DFT results

formula	case	theory	remark	molecular E_ads, negative for exothermic adsorption [eV]
hydroxylated m-HfO2(-111) (2.3 terminal OH/nm², 2.3 bridging OH/nm²)	(cyclopentadienyl)tris(dimethylamido)hafnium adsorbed, 1.31 nm² supercell	HSE06-D3(BJ)//r2SCAN+rVV10	not checked against measurements	-1.64